Calculated properties

| Formula | System | Method | Theoretical largest gap near E_F [eV] | Theoretical energy gap between occupied and unoccupied states [eV] |
|---|---|---|---|---|
| Bi4Sb2Te9 | sheet | PBEsol+D3(BJ) | 0.673 | 0.673 |